{"compound": "CaOBr", "space_group": "#12", "method": "rVV10", "lowest zone-center optical phonon frequency (negative if imaginary) [cm-1]": 60.62}